Computed values

elementary step Ru(C₂H₅)(CO)* + * → Ru(C₂H₅)* + CO* on Ru(101̄5) by r2SCAN+rVV10//rev-vdW-DF2 (remark: this method puts whole depositions too far uphill) → reaction energy (each species adsorbed separately) -0.35 eV
ZnI₂(ads) → ZnI(ads) + I(ads) on the Mo(110) surface by rev-vdW-DF2 (remark: this method puts whole depositions too far uphill; a bond is so stretched that an adsorbate may be little more than its pieces) → reaction energy (each species adsorbed separately) -0.41 eV